Calculated properties

At the HISS level, interstitial H near the interface of SiO2 on GaN(1-100) (5.7 Å into the GaN from interface 1, bonded to 1 Ga + 1 N at charge +1, bonded to 3 Ga at charge -1) (remark: one site in one model; a metastable level in HSE06; the H stays a proton, with its electrons on the stack's own atoms; the same calculation in HSE06 missed its lab check) shows a defect transition level (+1/0) above EV of GaN of 3.87 eV and a defect transition level (0/-1) above EV of GaN of 2.56 eV.
According to DFT-HSE06, interstitial H near the interface of Si3N4 on the polar faces of GaN (5.4 Å into the GaN from interface 2, the N face, (000-1), of GaN against Si3N4, bonded to 1 Ga + 1 N at charge +1, bonded to 3 Ga at charge -1) (remark: one site in one model; one charge is only metastable; the H stays a proton, with its electrons on the stack's own atoms; this method missed its lab check) has a defect transition level (+1/0) above EV of GaN of 3.58 eV, a distance below the GaN CBM of the Fermi level at which charge states +1 and 0 have equal formation energy of -0.37 eV, an Et − Ev (+1/0), a-Si3N4 of 3.33 eV and a (+1/0) charge transition level below the CBM of amorphous Si3N4 of 1.11 eV.